First-principles data

## stepped Si(001)-(2×1) with rebonded SB steps, H-terminated except at the reaction site, reaction SiF4(g) → SiF3* + F* (dissociative adsorption) at two neighbouring rebonded atoms at a step's foot (bare Si and bare Si), 4.73 nm² simulation cell
transition-state theory on HSE06-D3(BJ)//r2SCAN+rVV10 results
remark: r2SCAN+rVV10 missed its lab check on barriers
log10 r (r in s⁻¹ per free site), from the gas phase at 1 Torr and 400 °C: 1.1
log10 r (r in s⁻¹ per free site), from the gas phase at 1 Torr and 600 °C: 1.4
log10 r (r in s⁻¹ per free site), from the gas phase at 1 Torr and 800 °C: 1.7
log10 r (r in s⁻¹ per free site), from the gas phase at 1 Torr and 1000 °C: 1.9

## α-cristobalite SiO2(101) with 4.9 Si-H per nm², etch step (*O)3SiH + HCl(g) → (*O)2SiHCl + *OH (HCl breaking the Si-O back bond), lateral cell size: 1.63 nm²
transition-state theory on HSE06-D3(BJ)//r2SCAN+rVV10 with a ωB97M-V cluster correction results
remark: r2SCAN+rVV10 missed its lab check on barriers
log₁₀ of the barrier-crossing rate (s⁻¹ per free site) from the gas phase at 25 °C and 1 Torr: -18.3
log₁₀ of the barrier-crossing rate (s⁻¹ per free site) from the gas phase at 250 °C and 1 Torr: -9.5
log₁₀ of the barrier-crossing rate (s⁻¹ per free site) from the gas phase at 600 °C and 1 Torr: -4.7
log base 10 of the per-second reaction rate constant of the adsorbed species at 25 °C: -12.8
log base 10 of the per-second reaction rate constant of the adsorbed species at 250 °C: -2.5